Simulation summary

the reaction Cu(hfac)2* → Cu(hfac)* + hfac* on Al-terminated θ-CuAl2(001) precovered with 1.1 hfac per nm², 1.83 nm² cell, hfac: hexafluoroacetylacetonate / harmonic transition-state theory on optB88-vdW//rev-vdW-DF2 (remark: the same calculation in rev-vdW-DF2 missed its lab check on clean surfaces' barriers; the surface itself rearranges; the layer rearranges into a higher form than its reference, and a lower one may exist; only an estimate, as no saddle converged; may be too fast, as any rise to the separated fragments isn't counted) / log10 of the rate constant of the forward reaction in s⁻¹ at 200 °C: 11.8 / log10 of the rate constant of the forward reaction in s⁻¹ at 300 °C: 11.9 / log10 of the rate constant of the forward reaction in s⁻¹ at 400 °C: 12.0
S-phase MgCuAl2 / LAK (remark: not checked against measurements) / total Fermi surface area, summed over both spins: 25.1 Å⁻² / average Fermi velocity: 10.7 ×10⁵ m/s / electronic density of states at the Fermi energy, N(E_F): 0.262 states/(eV atom)